First-principles data

We ran r²SCAN on a Zn atom (bonded to 4 O; 3.76 Å from the defect) at an O vacancy (charge 0; the missing O was bonded to 1 In and 2 Ga; nearest metals Ga at 1.4 Å, Ga at 1.5 Å, In at 2.3 Å, In at 3.3 Å and In at 3.7 Å) in amorphous InGaZnO4 (cooled at 270 K/ps) (remark: not checked against measurements; a learned potential made the glass; includes a lasting rearrangement of the glass; with the core hole its sign may differ) and found that its initial-state chemical shift of the Zn 1s binding energy from its mean in the defect-free film is -0.13 eV and its initial-state contribution to the Zn 1s binding energy shift, referenced to the same atom with no defect present is 0.25 eV.
We ran r²SCAN on a Zn atom (bonded to 4 O; 3.24 Å from the defect) at interstitial H (charge -1; as a hydroxyl; nearest metals In at 2.4 Å, In at 2.6 Å, In at 2.6 Å, Ga at 2.7 Å and In at 3.0 Å) in amorphous In-Ga-Zn oxide (In:Ga:Zn = 5:1:3) (remark: not checked against measurements; a learned potential made the glass; the structure isn't a minimum in HSE06; it may ionize in a larger cell; metals trap two of the electrons, and in HSE06 such forms are almost never as stable as charge +1; without the cell's charged background, about 0.2 eV higher per unit of positive charge; with the core hole its sign may differ) and found that its initial-state chemical shift of the Zn 1s binding energy from its mean in the defect-free film is -0.16 eV and its initial-state contribution to the Zn 1s binding energy shift, referenced to the same atom with no defect present is -0.02 eV.
When a Zn atom (bonded to 3 O; 3.93 Å from the defect) at interstitial H (charge +1; as a hydroxyl; nearest metals Zn at 2.5 Å, Zn at 2.5 Å, Zn at 2.6 Å, Zn at 2.6 Å and Zn at 2.6 Å) in amorphous InZnO_x (In/Zn = 1/3) is calculated with r²SCAN (remark: not checked against measurements; a learned potential made the glass; includes a lasting rearrangement of the glass; without the cell's charged background, about 0.2 eV higher per unit of positive charge; with the core hole its sign may differ), the initial-state chemical shift of the Zn 1s binding energy from its mean in the defect-free film is 1.07 eV and the initial-state contribution to the Zn 1s binding energy shift, referenced to the same atom with no defect present is -0.14 eV.
When a Zn atom (bonded to 4 O; 3.23 Å from the defect) at an O vacancy (charge 0; the missing O was bonded to 2 In and 1 Ga; nearest metals Ga at 1.5 Å, In at 1.8 Å, Zn at 3.2 Å, In at 3.3 Å and Zn at 3.4 Å) in amorphous indium gallium zinc oxide with an atomic ratio of In:Ga:Zn = 5:1:6 is calculated with r²SCAN (remark: not checked against measurements; a learned potential made the glass; includes a lasting rearrangement of the glass; with the core hole its sign may differ), the initial-state chemical shift of the Zn 1s binding energy from its mean in the defect-free film is -0.07 eV and the initial-state contribution to the Zn 1s binding energy shift, referenced to the same atom with no defect present is -0.29 eV.
We ran r²SCAN on a Zn atom (bonded to 4 O; 2.56 Å from the defect) at interstitial H (charge +1; as a hydroxyl; nearest metals Zn at 2.4 Å, In at 2.5 Å, Ga at 2.5 Å, Ga at 2.5 Å and Zn at 2.6 Å) in amorphous In-Ga-Zn oxide (In:Ga:Zn = 2:1:2) (remark: not checked against measurements; a learned potential made the glass; without the cell's charged background, about 0.2 eV higher per unit of positive charge; with the core hole its sign may differ) and found that its initial-state chemical shift of the Zn 1s binding energy from its mean in the defect-free film is 0.05 eV and its initial-state contribution to the Zn 1s binding energy shift, referenced to the same atom with no defect present is 0.15 eV.
When a Zn atom (neighbours O at 2.04, 2.04, 2.04, 2.08 and 2.15 Å; nearest metal In at 2.99 Å) in amorphous InZnO_x (In/Zn = 1/1) (defect-free, quenched sample 3) is calculated with r²SCAN (remark: not checked against measurements; a learned potential made the glass), the initial-state chemical shift of the Zn 1s binding energy from its mean in the defect-free film is -0.14 eV.
When a Zn atom (bonded to 4 O; 2.99 Å from the defect) at interstitial H (charge +1; as a hydroxyl; nearest metals Zn at 2.6 Å, Zn at 2.7 Å, Zn at 2.8 Å, Zn at 3.0 Å and Zn at 3.0 Å) in amorphous Ga-Zn oxide (Ga:Zn = 1:5) is calculated with r²SCAN (remark: not checked against measurements; a learned potential made the glass; includes a lasting rearrangement of the glass; without the cell's charged background, about 0.2 eV higher per unit of positive charge; with the core hole its sign may differ), the initial-state chemical shift of the Zn 1s binding energy from its mean in the defect-free film is -0.17 eV and the initial-state contribution to the Zn 1s binding energy shift, referenced to the same atom with no defect present is -0.06 eV.
We ran r²SCAN on a Zn atom (bonded to 4 O; to 5 O without the defect; 2.31 Å from the defect) at an O vacancy (charge 0; the missing O was bonded to 2 Ga and 1 Zn; nearest metals Ga at 1.3 Å, Ga at 1.7 Å, Zn at 2.3 Å, Ga at 3.1 Å and Zn at 3.1 Å) in amorphous indium gallium zinc oxide with an atomic ratio of In:Ga:Zn = 1:3:6 (remark: not checked against measurements; a learned potential made the glass; with the core hole its sign may differ) and found that its initial-state chemical shift of the Zn 1s binding energy from its mean in the defect-free film is 0.51 eV and its initial-state contribution to the Zn 1s binding energy shift, referenced to the same atom with no defect present is 0.41 eV.
When a Zn atom (bonded to 4 O; 2.71 Å from the defect) at interstitial H (charge -1; as a hydroxyl; nearest metals Zn at 2.3 Å, Zn at 2.3 Å, Zn at 2.6 Å, Zn at 2.7 Å and Zn at 2.9 Å) in amorphous InZnO_x (In/Zn = 1/5) is calculated with r²SCAN (remark: not checked against measurements; a learned potential made the glass; it may ionize in a larger cell; metals trap two of the electrons, and in HSE06 such forms are almost never as stable as charge +1; without the cell's charged background, about 0.2 eV higher per unit of positive charge; with the core hole its sign may differ), the initial-state chemical shift of the Zn 1s binding energy from its mean in the defect-free film is -0.07 eV and the initial-state contribution to the Zn 1s binding energy shift, referenced to the same atom with no defect present is -0.07 eV.
When a Zn atom (with a share of the trapped electrons; neighbours O at 1.93, 2.05 and 2.25 Å; nearest metal Ga at 2.41 Å; 4.02 Å from the defect) at interstitial H (charge -1; as a hydroxyl; nearest metals Zn at 2.3 Å, Zn at 2.3 Å, Ga at 2.5 Å, Ga at 2.8 Å and In at 3.0 Å) in amorphous indium gallium zinc oxide with an atomic ratio of In:Ga:Zn = 1:1:2 is calculated with r²SCAN (remark: not checked against measurements; a learned potential made the glass; metals trap two of the electrons, and in HSE06 such forms are almost never as stable as charge +1; without the cell's charged background, about 0.2 eV higher per unit of positive charge; with the core hole its sign may differ), the initial-state chemical shift of the Zn 1s binding energy from its mean in the defect-free film is 1.05 eV and the initial-state contribution to the Zn 1s binding energy shift, referenced to the same atom with no defect present is 0.86 eV.
We ran r²SCAN on a Zn atom (bonded to 4 O; to 5 O without the defect; 2.63 Å from the defect) at an O vacancy (charge 0; the missing O was bonded to 2 Ga and 2 Zn; nearest metals Ga at 1.5 Å, Ga at 1.7 Å, Zn at 2.5 Å, Zn at 2.6 Å and Ga at 3.3 Å) in amorphous Ga-Zn oxide (Ga:Zn = 5:1) (remark: not checked against measurements; a learned potential made the glass; with the core hole its sign may differ) and found that its initial-state chemical shift of the Zn 1s binding energy from its mean in the defect-free film is 0.17 eV and its initial-state contribution to the Zn 1s binding energy shift, referenced to the same atom with no defect present is 0.17 eV.
We ran r²SCAN on a Zn atom (bonded to 4 O; 3.98 Å from the defect) at an O vacancy (charge 0; the missing O was bonded to 2 Ga and 1 Zn; nearest metals Ga at 1.4 Å, Ga at 1.5 Å, Zn at 2.1 Å, Ga at 2.8 Å and Ga at 3.7 Å) in amorphous indium gallium zinc oxide with an atomic ratio of In:Ga:Zn = 2:1:1 (remark: not checked against measurements; a learned potential made the glass; with the core hole its sign may differ) and found that its initial-state chemical shift of the Zn 1s binding energy from its mean in the defect-free film is -0.25 eV and its initial-state contribution to the Zn 1s binding energy shift, referenced to the same atom with no defect present is -0.02 eV.
We ran r²SCAN on a Zn atom (bonded to 4 O; 3.58 Å from the defect) at an O vacancy holding one H (charge -1; as H on metal; the missing O was bonded to 1 Ga and 2 Zn; nearest metals Ga at 1.9 Å, Zn at 2.0 Å, Zn at 2.5 Å, Zn at 3.5 Å and Zn at 3.6 Å) in amorphous In-Ga-Zn oxide (In:Ga:Zn = 1:1:4) (remark: not checked against measurements; a learned potential made the glass; metals trap two of the electrons, and in HSE06 such forms are almost never as stable as charge +1; includes a lasting rearrangement of the glass; without the cell's charged background, about 0.2 eV higher per unit of positive charge; with the core hole its sign may differ) and found that its initial-state chemical shift of the Zn 1s binding energy from its mean in the defect-free film is -0.48 eV and its initial-state contribution to the Zn 1s binding energy shift, referenced to the same atom with no defect present is 0.04 eV.